First-principles data

LiLaTi2O6 (I-42m), at 4.5 GPa by DFT-PBE → V/N 11.2 Å3/atom